Simulation summary

Within PW91, the neutral Ti(Na) defect in O3-NaTiO2 (28-atom cell, from the pure elements) (remark: doubtful: it includes the strain energy of another functional's geometry) is found to have a defect formation enthalpy ΔH_f of 1.1 eV.
Within SevenNet-0 (machine-learned potential), the neutral v(Se) defect (next to 3 V) in MoVS2Se2 (P3m1, no. 156) (24-atom cell, from the pure elements) (remark: doubtful: it includes the strain energy of another functional's geometry) is found to have a defect formation enthalpy ΔH_f of 1.3 eV.
The neutral Mo(V) defect in MoVS2Te2 (P3m1, no. 156) (24-atom cell, from the pure elements) was studied in SevenNet-0 (machine-learned potential) (remark: doubtful: it includes the strain energy of another functional's geometry), where its defect formation enthalpy ΔH_f equals 0.2 eV.
The neutral V(Zr) defect in ZrCuSi2 (P4/nmm, no. 129) (32-atom cell, from the pure elements) was studied in DFT-PBEsol, where its defect formation enthalpy ΔH_f equals 4.8 eV.